{"formula": "V_O defect in amorphous InGaZnO4 with a low density of 5.24 g/cm³", "case": "averaged over samples, E_F at the CBM, relative to ½O2", "xc": "r²SCAN", "remark": "a learned potential made the glass; not checked against measurements", "formation energy at the most stable site (charge +2) [eV]": 2.18, "formation energy at the most stable site (charge 0) [eV]": 2.62}
{"formula": "oxygen vacancy in amorphous In–Ga–O (In:Ga = 1:1)", "case": "N = 180 atoms, sample 6, E_F − E_CBM = 0, with respect to ½O2", "xc": "r²SCAN", "remark": "a learned potential made the glass; not checked against measurements", "formation energy at the most stable site (charge +2) [eV]": 1.96, "formation energy at the most stable site (charge 0) [eV]": 2.85}
{"formula": "H interstitial in amorphous In2O3", "case": "N = 180 atoms, sample 5, E_F − E_CBM = 0, with respect to ½H2", "xc": "HISS", "remark": "a learned potential made the glass; not checked against measurements", "formation energy at the most stable site (charge +1) [eV]": -1.44, "formation energy at the most stable site (charge -1, counting only the hydride at -1) [eV]": 0.47, "formation energy at the most stable site (charge -1, as a hydroxyl beside two trapped electrons) [eV]": -0.21}
{"formula": "H at an interstitial site in amorphous In-Ga-Zn oxide (In:Ga:Zn = 10:1:1 at. ratio)", "case": "N = 177 atoms, sample 5, E_F − E_CBM = 0, with respect to ½H2", "xc": "HISS", "remark": "a learned potential made the glass; not checked against measurements", "formation energy at the most stable site (charge +1) [eV]": -1.60, "formation energy at the most stable site (charge -1, counting only the hydride at -1) [eV]": 0.50}
{"formula": "H at an interstitial site in amorphous In-Ga-Zn oxide (In:Ga:Zn = 3:1:1 at. ratio)", "case": "N = 168 atoms, sample 4, E_F − E_CBM = 0, with respect to ½H2", "xc": "HSE", "remark": "a learned potential made the glass; not checked against measurements", "formation energy at the most stable site (charge +1) [eV]": -1.12, "formation energy at the most stable site (charge -1, counting only the hydride at -1) [eV]": 0.97}
{"formula": "O vacancy in amorphous In–Ga–Zn–O with a cation ratio In:Ga:Zn of 1:2:1", "case": "N = 171 atoms, sample 6, E_F − E_CBM = 0, with respect to ½O2", "xc": "HSE06 (relaxed in HSE06)", "remark": "a learned potential made the glass; not checked against measurements", "formation energy at the most stable site (charge +2) [eV]": 2.45, "formation energy at the most stable site (charge 0) [eV]": 2.15}
{"formula": "interstitial H in amorphous In-Ga-Zn oxide (In:Ga:Zn = 3:1:2)", "case": "168-atom sample no. 7, Fermi level at the conduction band minimum, against ½H2", "xc": "r²SCAN", "remark": "a learned potential made the glass; not checked against measurements", "formation energy at the most stable site (charge +1) [eV]": -1.40, "formation energy at the most stable site (charge -1, counting only the hydride at -1) [eV]": 0.58}
{"formula": "an O vacancy in amorphous In-Ga-Zn oxide (In:Ga:Zn = 1:1:2)", "case": "162-atom sample no. 1, Fermi level at the conduction band minimum, against ½O2", "xc": "DD-PBE0", "remark": "a learned potential made the glass; not checked against measurements; corrected for the glass's own relaxation", "formation energy at the most stable site (charge +2) [eV]": 3.33}